Simulation summary

Q: What does HSE06 give for the (110) face of cesium potassium nickel fluoride Cs₂KNiF₆ in Fm3̄m (9.4 Å film)?
A: The magnetization M is 0.17 μ_B/atom.

Q: What does PBEsol give for a thin film exposing the (110) face of Pd-Ni compound PdNi₄ (about 8 Å thick ({210} on the underlying cubic axes))?
A: The lattice parameter along the a axis is 3.560 Å, the cell parameter along the b axis is 7.969 Å, the average distance from each atom to its closest neighbor is 2.417 Å and the thickness excluding van der Waals radii is 6.899 Å.

Task: estimate the HSE06 result for the manganese cobalt nickel selenide MnCoNiSe₃ in P2₁/m (remark: doubtful).
Answer: computed bandgap energy 0.00 eV

Task: estimate the HSE06 result for Vac_Ti× (next to 8 Ti) in Ti-Rh compound Ti₄Rh₃ in R3̄ (28-atom cell).
Answer: near-Fermi-level density of states (DOS, window half-width ≈ 0.4 eV) 0.805 states/eV per atom

Task: estimate the HSE12s result for HfP2O6F2 in P-3m1.
Answer: conduction-band effective mass 0.94 m0

Q: What does N12 give for the (100) face of perovskite calcium metastannate (8.5 Å film) (remark: doubtful: it includes the strain energy of another functional's geometry)?
A: The γ_surf is 1.27 J m⁻².

Task: estimate the r2SCAN result for Vac_Cr× in Ta-W-Cr compound Ta₄WCr in P4/mmm (24-atom cell, from the pure elements).
Answer: defect formation energy 2.18 eV

Task: estimate the r2SCAN result for Cr substituting for Cu in H2CuSe2O6 in P21/c (1 in 4) (remark: not the ground state).
Answer: net spin magnetisation per cell 5 Bohr magnetons